r2SCAN with HSE06's shift gives HfSiLaO$_x$N$_y$ glass (Hf:Si:La = 54:35:11, O:N = 50:50) (remark: a learned potential made the glass) a calculated optical band gap E$_g$ from the Tauc plot of 3.82 eV and a refractive index at 633 nm of 2.228.

r²SCAN gives amorphous In54Si20Al16Ga10 oxide (remark: a learned potential made the glass) a static k value of 11.6.

r2SCAN+rVV10 predicts that Hf$_{0.36}$Zr$_{0.28}$Y$_{0.2}$Sc$_{0.16}$O$_{1.82}$ glass (remark: a learned potential made the glass) has a volumetric mass density of 6.656 g/cm3, a modulus of elasticity of 132 GPa, a mean coordination of the cations of 6.35, an average bond distance of 2.154 Å and an E$_{form}$ of -3.75 eV/atom.

r²SCAN gives Al$_{0.78}$P$_{0.12}$Si$_{0.1}$O$_{1.67}$ glass (remark: a learned potential made the glass) a static k value of 6.62.

r²SCAN gives glassy B$_{24}$Co$_{57}$Ta$_{19}$ (remark: a learned potential made the glass) a volumetric mass density of 10.90 g/cm3, a mean coordination number (MCN) of 11.9, an average bond distance of 2.473 Å and an E$_{form}$ of -0.0842 eV/atom.

r2SCAN+rVV10 predicts that glassy IGZO (Ga:In:Zn = 55:23:22) (remark: a learned potential made the glass) has a volumetric mass density of 5.711 g/cm3, a modulus of elasticity of 108 GPa, a mean coordination of the cations of 4.72, an average bond distance of 1.980 Å and an E$_{form}$ of -1.87 eV/atom.

r2SCAN with HSE06's shift predicts that Ge$_{27}$Se$_{26}$Si$_{24}$Te$_{23}$ glass (remark: a learned potential made the glass; this method failed a lab check: Tauc gap, between like materials) has a calculated optical band gap E$_g$ from the Tauc plot of 0.908 eV.

r²SCAN gives Hf$_{0.82}$Zr$_{0.1}$La$_{0.08}$O$_{1.96}$ glass (remark: a learned potential made the glass) a static k value of 20.3.

HSE06 gives AlSiO$_x$N$_y$ glass (Al:Si = 56:44, O:N = 90:10) (remark: a learned potential made the glass) a calculated E$_g$ including tail states of 4.70 eV.

r2SCAN with HSE06's shift predicts that Ti$_{0.69}$Hf$_{0.23}$Zr$_{0.08}$O$_2$ glass (remark: a learned potential made the glass) has a calculated optical band gap E$_g$ from the Tauc plot of 4.03 eV and a refractive index at 633 nm of 2.371.

r2SCAN+rVV10 gives As$_{18}$Se$_{82}$ glass (remark: a learned potential made the glass) a volumetric mass density of 4.278 g/cm3, a modulus of elasticity of 12.7 GPa, a mean coordination number (MCN) of 2.17, an average bond distance of 2.391 Å and an E$_{form}$ of 0.0409 eV/atom.

r2SCAN with HSE06's shift gives Ge$_8$S$_{36}$Sb$_{56}$ glass (remark: a learned potential made the glass) a refractive index at 1550 nm of 4.352.

r2SCAN+rVV10 gives Zn$_{0.73}$Si$_{0.27}$O$_{1.27}$ glass (remark: a learned potential made the glass) a volumetric mass density of 4.425 g/cm3, a modulus of elasticity of 78.6 GPa, a mean coordination of the cations of 4.14, an average bond distance of 1.896 Å and an E$_{form}$ of -2.06 eV/atom.

r2SCAN with HSE06's shift gives amorphous Ge45Te35Se20 (remark: a learned potential made the glass; this method failed a lab check: Tauc gap, between like materials) a calculated optical band gap E$_g$ from the Tauc plot of 0.382 eV.

r2SCAN+rVV10 predicts that In$_{0.52}$Sn$_{0.3}$Zn$_{0.11}$Si$_{0.07}$O$_{1.63}$ glass (remark: a learned potential made the glass) has a volumetric mass density of 6.399 g/cm3, a modulus of elasticity of 106 GPa, a mean coordination of the cations of 5.48, an average bond distance of 2.090 Å and an E$_{form}$ of -1.85 eV/atom.

r2SCAN with HSE06's shift gives Ge$_{22}$Sb$_5$Se$_{24}$Te$_{49}$ glass (remark: a learned potential made the glass; this method failed a lab check: Tauc gap, between like materials) a calculated optical band gap E$_g$ from the Tauc plot of 0.810 eV.

r2SCAN+rVV10 gives Ge$_{40}$In$_{12}$Se$_{48}$ glass (remark: a learned potential made the glass) a volumetric mass density of 5.108 g/cm3, a modulus of elasticity of 34.3 GPa, a mean coordination number (MCN) of 3.21, an average bond distance of 2.555 Å and an E$_{form}$ of -0.204 eV/atom.

a learned potential predicts that Al$_{0.5}$Si$_{0.22}$La$_{0.2}$Ti$_{0.08}$O$_{1.65}$ glass has a volumetric mass density of 3.616 g/cm3, an atomic density (N) of 74.28 atoms/nm³ and an average cation CN of 4.879.

r²SCAN gives As$_{23}$Se$_{36}$Te$_{41}$ glass (remark: a learned potential made the glass) a static k value of 22.0.

r2SCAN+rVV10 predicts that Al$_{0.65}$Zr$_{0.27}$Hf$_{0.08}$O$_{1.675}$ glass (remark: a learned potential made the glass) has a volumetric mass density of 4.487 g/cm3, a modulus of elasticity of 140 GPa, a mean coordination of the cations of 5.18, an average bond distance of 1.942 Å and an E$_{form}$ of -3.38 eV/atom.

r²SCAN gives Hf$_{0.62}$Zr$_{0.11}$Te$_{0.27}$O$_2$ glass (remark: a learned potential made the glass) a static k value of 17.9.

r²SCAN predicts that amorphous Zr60Ti21Ta13Si6 (remark: a learned potential made the glass) has a volumetric mass density of 7.191 g/cm3, a mean coordination number (MCN) of 12.2, an average bond distance of 3.088 Å and an E$_{form}$ of 0.0336 eV/atom.

r2SCAN with HSE06's shift gives amorphous Si69Ca18P13 oxide (remark: a learned potential made the glass) a calculated optical band gap E$_g$ from the Tauc plot of 7.16 eV and a refractive index at 633 nm of 1.527.

r2SCAN with HSE06's shift predicts that Al$_{0.51}$Y$_{0.31}$Hf$_{0.18}$O$_{1.59}$ glass (remark: a learned potential made the glass) has a calculated optical band gap E$_g$ from the Tauc plot of 5.78 eV and a refractive index at 633 nm of 1.865.

r²SCAN predicts that Ge$_{15}$In$_{15}$Te$_{70}$ glass (remark: a learned potential made the glass) has a static k value of 30.3.

r2SCAN with HSE06's shift predicts that Hf$_{0.84}$Si$_{0.08}$Ta$_{0.08}$O$_{2.04}$ glass (remark: a learned potential made the glass) has a calculated optical band gap E$_g$ from the Tauc plot of 5.17 eV and a refractive index at 633 nm of 2.076.

r2SCAN with HSE06's shift gives As$_{24}$Ge$_{22}$Sb$_{22}$Te$_{32}$ glass (remark: a learned potential made the glass) a refractive index at 1550 nm of 4.960.

r2SCAN with HSE06's shift predicts that Ta$_{0.68}$Ga$_{0.23}$Ba$_{0.09}$O$_{2.135}$ glass (remark: a learned potential made the glass) has a calculated optical band gap E$_g$ from the Tauc plot of 4.77 eV and a refractive index at 633 nm of 1.986.

r2SCAN with HSE06's shift predicts that HfZrLaO$_x$N$_y$ glass (Hf:Zr:La = 39:36:25, O:N = 60:40) (remark: a learned potential made the glass) has a calculated optical band gap E$_g$ from the Tauc plot of 3.39 eV and a refractive index at 633 nm of 2.404.

r2SCAN+rVV10 gives Hf$_{0.59}$Y$_{0.31}$Ta$_{0.1}$O$_{1.895}$ glass (remark: a learned potential made the glass) a volumetric mass density of 8.124 g/cm3, a modulus of elasticity of 130 GPa, a mean coordination of the cations of 6.49, an average bond distance of 2.167 Å and an E$_{form}$ of -3.71 eV/atom.

r²SCAN gives Ga$_{19}$Sb$_{28}$Te$_{53}$ glass (remark: a learned potential made the glass) a static k value of 32.6.

r²SCAN gives SiAlO$_x$N$_y$ glass (Si:Al = 62:38, O:N = 78:22) (remark: a learned potential made the glass) a static k value of 6.39.